{"compound": "Ba2AuTe2F2", "space_group": "P-4m2", "system": "Sb substituting for Te, 1 in 8", "method": "HSE06", "density of states within about 0.4 eV of the Fermi energy [states/eV per atom]": 0.329}
{"compound": "orthorhombic copper germanide", "method": "r2SCAN", "density of states within about 0.4 eV of the Fermi energy [states/eV per atom]": 0.250}
{"compound": "monoclinic VMo₃B₄", "space_group": "Pm", "method": "HSE06", "density of states within about 0.4 eV of the Fermi energy [states/eV per atom]": 0.380}
{"compound": "orthorhombic La₂Pt₄Ga₃Si", "space_group": "C222", "system": "neutral gallium vacancy (V_Ga) (5-fold site), 30 atoms/cell", "method": "WC", "density of states within about 0.4 eV of the Fermi energy [states/eV per atom]": 0.531}